Simulation summary

Formula & Symmetry & System & Theory & Remark & Result \\
\hline
trigonal CoCuSbP & P3m1 & - & GGA-PBE & - & unit-cell parameter a 3.691 Å; lattice constant c 5.427 Å; ρ 7.139 g/cm³; mean nearest-neighbour distance 2.376 Å; shortest Co–neighbor distance in the first coordination shell 2.274 Å; longest Co–neighbour distance in the first coordination sphere 2.574 Å \\
monoclinic ruthenium cobalt nickel silicide RuCo$_{2}$NiSi$_{8}$ & Cm & under an applied pressure of 4 GPa & optB88-vdW & - & mean atomic volume 13.3 Å^3/atom \\
rhombohedral CrTiCN & R3m & - & PET-OMat-S (machine-learned potential) & - & compression modulus 217 GPa \\
PbCdSSe & R3m & at 4 GPa & revPBE+D3(BJ) & - & mean atomic volume 22.6 Å^3/atom \\
trigonal mercury zinc telluride HgZnTe$_{2}$ & P3m1 & - & DFT-LDA & without LO-TO splitting & highest optical phonon frequency at Γ 181 cm-1 \\
cubic cobalt titanium fluoride CoTiF$_{6}$ & Fm$\bar{3}$m & - & DFT-LDA & not the ground state & magnetic moment per atom 0.38 μB/atom \\
trigonal sodium lithium mercury telluride NaLiHg$_{2}$Te$_{2}$ & P$\bar{3}$m1 & - & PET-OMat-S (machine-learned potential) & without LO-TO splitting & highest optical phonon frequency at Γ 138 cm-1 \\
monoclinic indium aluminum oxide InAlO$_{3}$ & Cm & - & GGA-PBE & - & theoretical minimum vertical band gap 2.011 eV \\
monoclinic magnesium cadmium zinc oxide Mg$_{2}$CdZn$_{3}$O$_{6}$ & Cm & - & r2SCAN meta-GGA & - & formation energy from the elements -1.99 eV/atom \\
HfMoSeTe3 & P3m1 & - & rev-vdW-DF2 & - & mean atomic volume 26.3 Å^3/atom \\
orthorhombic BaCr$_{2}$P$_{2}$O$_{10}$ & Fddd & - & PBE+U & - & magnetic moment per atom 0.27 μB/atom \\
trigonal NbSiC$_{2}$ & P3m1 & -1% (0001) biaxial strain & r2SCAN meta-GGA & - & mean atomic volume 12.1 Å^3/atom \\
monoclinic Pt$_{2}$GeSi & P2$_{1}$/m & - & GGA-PBE & - & formation energy from the elements -0.56 eV/atom \\
VFeNiSi & I-4m2 & at 16 GPa & PW91 & - & magnetic moment per atom 0.00 μB/atom \\
monoclinic hafnium titanium nitride Hf$_{3}$TiN$_{4}$ & P2$_{1}$/m & +2.4% (100) biaxial strain & r2SCAN meta-GGA & - & theoretical band gap E$_{g}$ 0.00 eV \\
hexagonal RbAu$_{4}$In$_{6}$ intermetallic & P$\bar{6}$m2 & - & PBEsol+D3 & doubtful: it includes the strain energy of another functional's geometry & formation energy from the elements -0.27 eV/atom \\